{"compound": "GaAl4P2As3", "space_group": "Imm2", "method": "DFT-HSE06", "calculated band gap [eV]": 2.09}